crystal & symmetry & system & theory & remark & result \\
\hline
the reaction SiH3Cl* → SiH2Cl* + H* on Si-terminated tetragonal MoSi2(112) precovered with 6.5 Br per nm² & - & 1.24 nm² cell & harmonic transition-state theory on optB88-vdW//rev-vdW-DF2 & the same calculation in rev-vdW-DF2 missed its lab check on clean surfaces' barriers; the layer has a lower arrangement that the search missed; the barrier may be too high, as the path starts above the reactants' lowest state; the surface itself rearranges; the layer rearranges into a higher form than its reference, and a lower one may exist & log10 of the reactive sticking probability at 300 °C, assuming no blocking by the layer -9.8 \\
Mo & Im-3m & Sb impurity on the (110) surface, unreconstructed vicinal (5 4 -1) surface, steps along [1-11], terrace width 11.5 Å, one Sb per 8.1 Å of step length, Sb substituting for a surface-layer Mo atom at the foot of the step & PBEsol & the guest largely left this site as it relaxed & vertical distance above the unrelaxed step edge -1.08 Å; signed horizontal distance from the ideal, unrelaxed step edge (downhill positive) 1.93 Å; nearest Sb–Mo separation 2.68 Å \\
theta-Al2O3 & - & N_O–N_O pair, q = +2, 3-fold coordinated O site, Ci symmetry & HSE06 at r2SCAN's lattice & - & bond length r(N–N) in the defect center 1.252 Å \\
OH-terminated α-cristobalite SiO2(101) with 4.9 single Si-OH groups per nm² & - & band of the O-H stretch of hydrogen-bonded OH bonded to Si (one mode per cell) at the reacting site before the step O-MoOCl3* + H2O → O-MoOCl2(OH)* + HCl (earlier: MoOCl4 binds at O-H and loses Cl as HCl), slab model with a cell area of 1.6 nm² & rev-vdW-DF2 & such values missed their lab check in r2SCAN+rVV10 & harmonic frequency ω 3521 cm-1 \\
diamond-cubic Ge & Fd-3m & Si on Ge's site next to a vacancy of Ge, net spin 2 μB at charge -2 and 1 μB at charge -3 & HISS & the spin is unsure; the pair isn't bound at some charges; such values missed their lab check & ΔE_rel at q = -2, initial geometry q = -3 0.10 eV; Huang–Rhys factor S for relaxation in charge state -2 from the geometry of charge state -3 8.6; ħΩ (charge -2, -2/-3 configuration coordinate) 12 meV; ΔE_rel at q = -3, initial geometry q = -2 0.13 eV; Huang–Rhys factor S for relaxation in charge state -3 from the geometry of charge state -2 11; ħΩ (charge -3, -2/-3 configuration coordinate) 12 meV \\
amorphous GaZnO_x (Ga/Zn = 1/2) & - & Ga atom (bonded to 4 O; 3.35 Å from the defect) at an O vacancy holding one H (charge +1; as H on metal; the missing O was bonded to 1 Ga and 3 Zn; nearest metals Ga at 1.8 Å, Zn at 2.0 Å, Zn at 2.3 Å, Zn at 3.1 Å and Ga at 3.4 Å) & r²SCAN & not checked against measurements; a learned potential made the glass; includes a lasting rearrangement of the glass; without the cell's charged background, about 0.2 eV higher per unit of positive charge; with the core hole its sign may differ & initial-state Ga 1s core-level shift (CLS) from the mean Ga binding energy in the defect-free film -0.05 eV; Ga 1s binding energy shift in the initial-state approximation, relative to the same atom without the defect 0.14 eV \\
TiO2 in the amorphous state & - & reaction Ti-O + CH3OH → Ti-OCH3 + H-O of one molecule with one Ti-O bond, prior to exposure to the molecule, single site chosen for low TS energy: bond length 1.84 Å, attacked Ti bound to 6 O, leaving O bound to 2 Ti at 101° to the bond & r2SCAN+rVV10 & a learned potential made the glass & attacked-Ti Bader charge 2.30 e; q_Bader(leaving O) -1.14 e \\
reaction ScCp2Cl* → ScCpCl* + (Cp)* on Al/Sc-terminated Al3Sc(111) precovered with 10.3 Sc per nm² & - & periodic surface cell of 2.03 square nanometres & optB88-vdW//rev-vdW-DF2 & the same calculation in rev-vdW-DF2 missed its lab check on clean surfaces' barriers; the program warned about an electronic state; an adsorbed state may be short-lived; it may split as it lands; DFT didn't follow the whole path & forward activation barrier from the adsorbed reactant 0.42 eV \\
CuAu & P4/mmm & (111)-oriented surface, CuAu-type (L1_0), slab thickness 15.6 Å, 1×1 in-plane periodicity, relaxed, separated at an interplanar spacing of 2.23 Å, Cu and Au outermost on each side, Au at a depth of 2.33 Å relative to the outermost atom & r²SCAN & - & outward displacement from the ideal bulk position -0.04 Å; magnitude of the lateral shift from the unrelaxed bulk position 0.15 Å; Bader charge -0.33 e; nearest Au–Cu separation 2.661 Å \\
amorphous phase of InGaZnO4 (270 K/ps quench) & - & O atom (neighbours Zn at 1.96 Å (which has 4 O), In at 2.10 Å (4 O), In at 2.24 Å (6 O), In at 2.37 Å (6 O)), defect-free quenched configuration #6, spectral broadening 1 eV, measured ZnO peak used as the energy calibration standard & r2SCAN with a full core hole & such values missed their lab check; a learned potential made the glass & X-ray absorption onset E_onset at the O K edge (0.25 Mb criterion) 531.58 eV; centroid energy of the O K-edge absorption spectrum between 528 and 548 eV 538.02 eV; photon energy hν of the single maximum in the O K-edge photoabsorption cross-section 534.9 eV \\
monoclinic HfO2 & - & Y_Hf–H_i pair, charge -1, spin 1/2, about C1 symmetry, nucleus: Y with 7 O at 2.15 to 2.35 Å and 1 H at 2.73 Å, part of the defect, 4.23 Å from the atom with the most spin & DD-PBE0 on HSE06 geometries & this charge is never the stable one & N↑ − N↓ in the atom's Voronoi cell 0.000 electrons \\
m-ZrO2 (001) slab in vacuum (P21/c, 6 cation layers) & - & 2×1 cell with bare faces: 1 Hf substituted for Zr, 54 Å² cell, dopant layer = outermost cation layer & r2SCAN+rVV10 & not checked against measurements & mean doping-induced bond-vector change in cation layer 1 from the dopant-side face 0.03 Å; mean doping-induced bond-vector change in cation layer 2 from the dopant-side face 0.02 Å; mean doping-induced bond-vector change in cation layer 3 from the dopant-side face 0.00 Å; mean doping-induced bond-vector change in cation layer 4 from the dopant-side face 0.00 Å; mean doping-induced bond-vector change in cation layer 5 from the dopant-side face 0.00 Å; mean doping-induced bond-vector change in cation layer 6 from the dopant-side face 0.00 Å \\
rocksalt PbSe & - & Ag_i center, under the most favourable growth conditions for the dopant, Δμ_Ag = 0 eV relative to the elemental phase & r2SCAN+rVV10 with HSE06 band edges & a lower state may be missing; not checked against measurements & E_form at the VBM (q = +1) 0.72 eV; formation energy with the Fermi level at midgap 1.08 eV \\
SiH3 adsorbed on Si-terminated CoSi2(111) precovered with 0.7 iPr-dad per nm² & - & 1.49 nm² cell, iPr-dad: 1,4-diisopropyl-1,4-diazabutadiene & r2SCAN+rVV10//rev-vdW-DF2 & the same calculation in rev-vdW-DF2 missed its lab check on clean surfaces & formation energy referenced to gas-phase SiH4 and H2 -1.14 eV \\
reaction Ir(cod)(Cp)* → Ir(cyclo[CCH2CH2CHCHCH2CH2CH])(Cp)* + H* on Ir(211) precovered with 7.7 CO per nm² & - & 1.82 nm² cell, cod: 1,5-cyclooctadiene & harmonic transition-state theory on rev-vdW-DF2 & this method missed its lab check on clean surfaces' barriers; may be too fast, as any rise to the separated fragments isn't counted & base-10 logarithm of the forward reaction rate constant in s⁻¹ at 200 °C 6.6; base-10 logarithm of the forward reaction rate constant in s⁻¹ at 300 °C 7.7; base-10 logarithm of the forward reaction rate constant in s⁻¹ at 400 °C 8.5 \\
bixbyite In2O3 & - & Ni_In center, S6 In site, charge state -1, 2 unpaired electrons, phonon scattering by free carriers neglected, 1e20 cm⁻³ defects & PBEsol (partly with r2SCAN force constants) + T-matrix and Boltzmann transport & the same calculation in r2SCAN missed its lab check on dopants that give free carriers; the defect's scattering is probably a little low; leaves out scattering by the defect's spin or reorientation & ⟨τ_ph-def⁻¹⟩ at 0.5 THz (IFC perturbation only) 0.0055 ns⁻¹; ⟨τ_ph-def⁻¹⟩ at 1 THz (IFC perturbation only) 0.087 ns⁻¹; ⟨τ_ph-def⁻¹⟩ at 1.5 THz (IFC perturbation only) 0.46 ns⁻¹; ⟨τ_ph-def⁻¹⟩ at 2 THz (IFC perturbation only) 1.5 ns⁻¹; ⟨τ_ph-def⁻¹⟩ at 3 THz (IFC perturbation only) 17 ns⁻¹; ⟨τ_ph-def⁻¹⟩ at 4 THz (IFC perturbation only) 17 ns⁻¹ \\